Relaxed structures from a DFT study of RuO4 adsorbed on α-cristobalite SiO2(101) with 4.9 F per nm²

They can include metastable forms and reference structures, such as a clean host or a free molecule. Learned potentials proposed many of the starting structures, and made any amorphous part.

A slab (F8H8O60RuSi32), relaxed in r2SCAN+rVV10 with the first 40 atoms held:
109
Lattice="12.8567 0 0 -2.0524 12.6918 0 0 0 25" pbc="T T F"
H 7.08 2.814 5
H 3.353 5.987 5
H -0.375 9.16 5
H 8.755 12.333 5
H 1.73 0.184 5.474
H 10.859 3.357 5.474
H 7.132 6.53 5.474
H 3.405 9.703 5.474
O 5.86 1.102 6.332
O 2.133 4.275 6.332
O 11.262 7.448 6.332
O 7.535 10.621 6.332
Si 6.589 2.542 6.355
Si 2.862 5.715 6.355
Si -0.866 8.888 6.355
Si 8.264 12.061 6.355
Si 2.254 0.294 6.843
O 9.267 0.518 6.773
Si 11.383 3.467 6.843
O 5.539 3.691 6.773
Si 7.656 6.64 6.843
O 1.812 6.864 6.773
Si 3.929 9.813 6.843
O 10.941 10.037 6.773
O 0 2.816 6.898
O 9.129 5.989 6.898
O 5.402 9.162 6.898
O 1.675 12.335 6.898
Si 5.232 0.017 7.345
O 2.383 1.84 7.29
Si 1.505 3.19 7.345
O 11.512 5.013 7.29
Si 10.634 6.363 7.345
O 7.785 8.186 7.29
Si 6.907 9.536 7.345
O 4.058 11.358 7.29
O 7.806 2.577 7.414
O 4.078 5.75 7.414
O 0.351 8.923 7.414
O 9.48 12.096 7.414
Si 9.104 1.718 7.845
Si 5.377 4.891 7.844
Si 1.648 8.064 7.845
Si 10.778 11.237 7.845
O 10.408 2.673 7.866
O 6.679 5.848 7.866
O 2.954 9.018 7.865
O -0.774 12.192 7.865
O 5.258 0.65 8.833
O 1.534 3.823 8.831
O 10.67 6.997 8.832
O 6.939 10.162 8.835
O 8.905 1.123 9.33
O 5.183 4.286 9.325
O 1.439 7.474 9.33
O 10.579 10.643 9.331
Si 4.713 0.367 10.325
O 0.248 2.108 10.318
Si 0.988 3.544 10.323
O 9.384 5.282 10.314
Si 10.123 6.719 10.323
O 5.654 8.458 10.338
Si 6.394 9.893 10.328
O 1.931 11.617 10.315
O -0.057 4.698 10.742
O 9.076 7.874 10.737
O 5.351 11.051 10.738
Si 9.523 1.277 10.818
O 3.656 1.507 10.755
Si 5.803 4.438 10.812
Si 2.061 7.621 10.816
Si -1.66 10.794 10.819
O 10.992 0.612 10.882
O 7.277 3.79 10.88
O 3.534 6.965 10.854
O -0.189 10.134 10.88
O 9.676 2.831 11.23
O 5.93 5.995 11.22
O 2.211 9.172 11.241
O -1.515 12.348 11.234
Si 12.498 0.989 11.305
Si 8.783 4.165 11.306
Si 5.035 7.325 11.298
Si 1.318 10.506 11.306
O 5.932 0.413 11.38
O 2.21 3.583 11.373
O 11.337 6.757 11.384
O 7.614 9.935 11.384
O 8.539 0.511 11.835
Si 3.508 2.733 11.797
O 4.832 3.644 11.819
Si -0.217 5.906 11.801
O 1.084 6.85 11.834
Si 8.914 9.081 11.798
O 10.218 10.021 11.836
Si 5.185 12.259 11.797
F 12.531 1.554 12.772
F 8.828 4.73 12.771
F 5.061 7.863 12.78
F 1.349 11.077 12.77
F -0.427 5.325 13.24
F 8.701 8.496 13.235
F 4.976 11.674 13.235
F 3.305 2.183 13.251
O 3.409 5.48 13.664
O 6.097 5.217 14.194
Ru 4.574 5.413 14.885
O 4.537 6.833 15.782
O 4.25 4.11 15.893

A slab (F8H8O60RuSi32), relaxed in r2SCAN+rVV10 with the first 40 atoms held:
109
Lattice="12.8567 0 0 -2.0524 12.6918 0 0 0 25" pbc="T T F"
H 7.08 2.814 5
H 3.353 5.987 5
H -0.375 9.16 5
H 8.755 12.333 5
H 1.73 0.184 5.474
H 10.859 3.357 5.474
H 7.132 6.53 5.474
H 3.405 9.703 5.474
O 5.86 1.102 6.332
O 2.133 4.275 6.332
O 11.262 7.448 6.332
O 7.535 10.621 6.332
Si 6.589 2.542 6.355
Si 2.862 5.715 6.355
Si -0.866 8.888 6.355
Si 8.264 12.061 6.355
Si 2.254 0.294 6.843
O 9.267 0.518 6.773
Si 11.383 3.467 6.843
O 5.539 3.691 6.773
Si 7.656 6.64 6.843
O 1.812 6.864 6.773
Si 3.929 9.813 6.843
O 10.941 10.037 6.773
O 0 2.816 6.898
O 9.129 5.989 6.898
O 5.402 9.162 6.898
O 1.675 12.335 6.898
Si 5.232 0.017 7.345
O 2.383 1.84 7.29
Si 1.505 3.19 7.345
O 11.512 5.013 7.29
Si 10.634 6.363 7.345
O 7.785 8.186 7.29
Si 6.907 9.536 7.345
O 4.058 11.358 7.29
O 7.806 2.577 7.414
O 4.078 5.75 7.414
O 0.351 8.923 7.414
O 9.48 12.096 7.414
Si 9.104 1.719 7.842
Si 5.377 4.891 7.846
Si 1.649 8.064 7.845
Si 10.778 11.238 7.845
O 10.408 2.673 7.866
O 6.68 5.847 7.866
O 2.953 9.02 7.866
O -0.774 12.193 7.865
O 5.271 0.645 8.835
O 1.533 3.809 8.838
O 10.658 6.995 8.834
O 6.938 10.168 8.831
O 8.892 1.126 9.325
O 5.18 4.295 9.331
O 1.452 7.467 9.33
O 10.578 10.645 9.33
Si 4.728 0.358 10.327
Si 1.002 3.525 10.335
O 9.401 5.25 10.306
Si 10.119 6.697 10.326
O 5.662 8.434 10.307
Si 6.398 9.872 10.321
O 1.943 11.611 10.314
O 0.284 2.079 10.35
O 3.681 1.509 10.749
O 11 0.611 10.829
Si 9.528 1.265 10.804
Si 5.803 4.438 10.818
O -0.052 4.672 10.753
Si 2.071 7.61 10.818
O 9.054 7.823 10.769
Si -1.656 10.771 10.818
O 5.346 11.017 10.75
O 7.274 3.78 10.873
O 3.542 6.951 10.877
O -0.177 10.128 10.859
O 9.671 2.811 11.246
O 5.943 5.99 11.241
O 2.217 9.162 11.241
Si 12.492 0.963 11.316
Si 8.781 4.147 11.302
Si 5.05 7.325 11.301
Si 1.325 10.498 11.299
O -1.53 12.317 11.27
O 5.943 0.391 11.389
O 2.229 3.583 11.38
O 11.344 6.74 11.376
O 7.62 9.91 11.37
O 8.556 0.48 11.818
Si 3.523 2.724 11.802
O 4.832 3.657 11.835
Si -0.213 5.892 11.799
O 1.092 6.831 11.829
Si 8.914 9.056 11.806
O 10.247 9.95 11.816
Si 5.198 12.237 11.796
F 12.477 1.53 12.784
F 8.81 4.725 12.764
F 5.081 7.901 12.763
F 1.347 11.067 12.764
F 3.307 2.146 13.242
F -0.424 5.322 13.243
F 5.024 11.669 13.248
F 8.691 8.511 13.259
O 8.684 11.79 13.496
O 9.129 0.905 14.808
Ru 8.035 12.227 14.993
O 7.107 10.962 15.591
O 9.283 12.561 16.067

A slab (F8H8O60RuSi32), relaxed in r2SCAN+rVV10 with the first 40 atoms held:
109
Lattice="12.8567 0 0 -2.0524 12.6918 0 0 0 25" pbc="T T F"
H 7.08 2.814 5
H 3.353 5.987 5
H -0.375 9.16 5
H 8.755 12.333 5
H 1.73 0.184 5.474
H 10.859 3.357 5.474
H 7.132 6.53 5.474
H 3.405 9.703 5.474
O 5.86 1.102 6.332
O 2.133 4.275 6.332
O 11.262 7.448 6.332
O 7.535 10.621 6.332
Si 6.589 2.542 6.355
Si 2.862 5.715 6.355
Si -0.866 8.888 6.355
Si 8.264 12.061 6.355
Si 2.254 0.294 6.843
O 9.267 0.518 6.773
Si 11.383 3.467 6.843
O 5.539 3.691 6.773
Si 7.656 6.64 6.843
O 1.812 6.864 6.773
Si 3.929 9.813 6.843
O 10.941 10.037 6.773
O 0 2.816 6.898
O 9.129 5.989 6.898
O 5.402 9.162 6.898
O 1.675 12.335 6.898
Si 5.232 0.017 7.345
O 2.383 1.84 7.29
Si 1.505 3.19 7.345
O 11.512 5.013 7.29
Si 10.634 6.363 7.345
O 7.785 8.186 7.29
Si 6.907 9.536 7.345
O 4.058 11.358 7.29
O 7.806 2.577 7.414
O 4.078 5.75 7.414
O 0.351 8.923 7.414
O 9.48 12.096 7.414
Si 9.104 1.718 7.846
Si 5.376 4.891 7.845
Si 1.649 8.065 7.845
Si 10.778 11.238 7.844
O 10.408 2.673 7.866
O 6.68 5.847 7.866
O 2.954 9.019 7.865
O -0.774 12.191 7.866
O 5.262 0.638 8.837
O 1.528 3.823 8.834
O 10.668 6.994 8.831
O 6.945 10.166 8.834
O 8.906 1.122 9.331
O 5.179 4.294 9.329
O 1.448 7.472 9.329
O 10.568 10.646 9.328
Si 4.728 0.35 10.332
O 0.271 2.076 10.304
Si 0.989 3.524 10.325
O 9.39 5.264 10.31
Si 10.127 6.701 10.321
O 5.677 8.438 10.315
Si 6.404 9.88 10.326
O 1.959 11.595 10.341
O 9.076 7.849 10.744
O 5.354 11.027 10.75
Si 9.528 1.266 10.818
O 3.673 1.496 10.752
Si 5.798 4.436 10.817
O -0.077 4.648 10.772
Si 2.074 7.598 10.815
O -0.181 10.132 10.835
Si -1.653 10.784 10.808
O 11 0.607 10.873
O 7.27 3.778 10.875
O 3.554 6.958 10.853
O 9.669 2.818 11.241
O 5.944 5.987 11.242
O -1.513 12.331 11.249
Si 12.507 0.976 11.302
Si 8.777 4.153 11.301
Si 5.055 7.325 11.298
O 2.198 9.143 11.268
Si 1.314 10.484 11.314
O 5.953 0.408 11.38
O 2.214 3.566 11.375
O 11.35 6.74 11.371
O 7.622 9.918 11.385
O 8.556 0.484 11.835
Si 3.514 2.716 11.798
O 4.819 3.654 11.828
Si -0.214 5.885 11.805
O 1.123 6.772 11.812
Si 8.925 9.066 11.792
O 10.233 9.998 11.824
Si 5.196 12.242 11.802
F 12.535 1.557 12.761
F 8.807 4.728 12.764
F 5.073 7.893 12.764
F 1.31 11.06 12.778
F 3.302 2.147 13.242
F 8.738 8.487 13.239
F 4.981 11.665 13.242
F -0.436 5.347 13.261
O -0.399 8.598 13.501
Ru -1.161 8.777 14.999
O 10.708 10.137 14.963
O 10.773 7.412 15.32
O 0.001 8.962 16.198
